Computed values

| Crystal | System | Method | Remark | Molecular adsorption energy (negative if bound) [eV] |
|---|---|---|---|---|
| amorphous Al2O3 with 7.2 OH/nm² | bis(cyclopentadienyl)dihydridomolybdenum adsorbed on a full inhibitor layer of bis(dimethylamino)dimethylsilane (bound by SiMe2(NMe2)2 + H* → SiC4H12N* + C2H7N; 1.8 per nm²), surface cell area 1.11 nm² | optB88-vdW//r²SCAN+rVV10 | not checked against measurements; one patch of a glass that a learned potential made; the slab has a lower form | -0.78 |
| dried amorphous SiO2, with strained, exposed Si and 1.4 free OH per nm² | (cyclopentadienyl)tris(dimethylamido)hafnium adsorbed, 1.45 nm² cell | ωB97M-V//r²SCAN+rVV10 | not checked against measurements; one patch of a glass that a learned potential made; the adsorbed molecule has a nearly broken bond; the slab has a lower form | -3.80 |
| bare W(110) | 1,2,4-triazole adsorbed, 1.13 nm² cell | r²SCAN+rVV10 | - | -2.57 |
| Cu2O(100) with 5.6 bridging OH per nm² (a model of copper's native oxide) | Mo(CO)6 adsorbed, 1.43 nm² cell | r²SCAN+rVV10 | not checked against measurements | -0.56 |
| bare copper(111) | RuO4 adsorbed on a full inhibitor layer of 3-hexyne (bound by hexyne → C6H9* + ½ H2; 2.7 per nm²), less one molecule per cell,, surface cell area 1.48 nm² | optB88-vdW//r²SCAN+rVV10 | not checked against measurements | -2.64 |
| bare TiN(100) | MoO2Cl2 adsorbed on a full inhibitor layer of 3-hexyne (bound by hexyne → C6H9* + ½ H2; 2.8 per nm²), 1.78 nm² cell | rev-vdW-DF2//r²SCAN+rVV10 | not checked against measurements; its electronic state is in doubt | -2.80 |
| a-Si3N4 with an areal density of 4.3 per nm² for NH2 and 4.3 per nm² for NH | 1,2,4-triazole adsorbed, surface cell area 1.16 nm² | ωB97M-V//r²SCAN+rVV10 | not checked against measurements; one patch of a glass that a learned potential made; the slab has a lower form | -1.11 |
| amorphous HfO2 with 6.7 OH/nm² | tetrakis(ethylmethylamido)hafnium adsorbed on a full inhibitor layer of (dimethylamino)trimethylsilane (bound by SiMe3(NMe2) + H* → SiC3H9* + C2H7N; 2.5 per nm²), surface cell area 1.19 nm² | r²SCAN+rVV10 | not checked against measurements; one patch of a glass that a learned potential made | -0.97 |
| bare ruthenium(0001) | dichlorobis(cyclopentadienyl)hafnium adsorbed on a full inhibitor layer of (dimethylamino)trimethylsilane (bound by SiMe3(NMe2) → SiC5H14N* + ½ H2; 1.9 per nm²), less one molecule per cell,, surface cell area 1.57 nm² | rev-vdW-DF2//r²SCAN+rVV10 | not checked against measurements | -1.45 |
| bare Ir(111) | MoOCl4 adsorbed, 1.02 nm² cell | RPBE//r²SCAN+rVV10 | not checked against measurements; a lower, reacted state exists; the adsorbed molecule has a nearly broken bond | -0.69 |
| bare molybdenum(110) | dicarbonyl(methylcyclopentadienyl)(nitrosyl)molybdenum adsorbed on a full inhibitor layer of acetic acid (bound by AcOH → C2H3O* + O* + ½ H2; 3.9 per nm²), surface cell area 1.54 nm² | r²SCAN+rVV10 | not checked against measurements | -0.79 |
| amorphous TiO2 with 4.1 OH/nm² | tetrakis(dimethylamido)hafnium adsorbed on a full inhibitor layer of trimethoxy(propyl)silane (bound by Si(nPr)(OMe)3 + H* → SiC5H13O2* + CH4O; 2.0 per nm²), less one molecule per cell,, surface cell area 1.46 nm² | HSE06-D3(BJ)//r²SCAN+rVV10 | not checked against measurements; one patch of a glass that a learned potential made | -1.09 |
| clean (001) surface of C54-type TiSi2 | Mo(CO)6 adsorbed, surface cell area 1.57 nm² | optB88-vdW//r²SCAN+rVV10 | not checked against measurements; includes a rearrangement of the surface; the adsorbed molecule has a nearly broken bond; the slab has a lower form | -2.78 |
| clean silicon (100) surface with p(2×2) ordering of buckled dimers | (tert-butyl)phosphine adsorbed, surface cell area 1.18 nm² | optB88-vdW//r²SCAN+rVV10 | not checked against measurements | -1.69 |
| 4H-SiC(0001), with one OH on each top Si atom | tetrakis(dimethylamido)hafnium adsorbed, 0.98 nm² cell | rev-vdW-DF2//r²SCAN+rVV10 | not checked against measurements; on the hexagonally stacked one of this polytype's two terraces | -0.68 |
| bare cobalt(0001) | HfCl4 adsorbed on a full inhibitor layer of acetic acid (bound by AcOH → C2H3O2* + ½ H2; 6.8 per nm²), less one molecule per cell,, surface cell area 1.47 nm² | rev-vdW-DF2//r²SCAN+rVV10 | not checked against measurements; the inhibitors move aside, over an unknown barrier | -2.18 |